Calculated properties

Nb₂Ga₃ (Fdd2); r2SCAN; principal EFG component V_zz at the Nb site: 2.49 ×10²¹ V/m²; electric field gradient asymmetry η at the niobium nucleus: 0.64; abs(C_Q) for Nb: 19.3 MHz; position of the highest-frequency peak in the niobium NQR spectrum: 3.10 MHz